Formula	Case	Method	Remark	Energy relative to 0.75 perovskite SrTiO3 + 0.25 perovskite CaHfO3 [meV per formula unit]
perovskite superlattice with SrTiO3 and CaHfO3 layered parallel to the (111) plane	alternating layers 3 and 1 cation planes thick, mechanically free	r²SCAN+rVV10	not checked against measurements	102.6